DFT results

r²SCAN+rVV10 run on Ta2SbO7 in No. 4 finished: density = 8.12 g cm⁻³, energy relative to competing phases = 7 meV atom⁻¹, energy of cohesion = 6.60 eV/atom
r²SCAN run on Mg3TaO5 in No. 1 finished: density = 5.96 g cm⁻³, energy relative to competing phases = 60 meV atom⁻¹, energy of cohesion = 5.96 eV/atom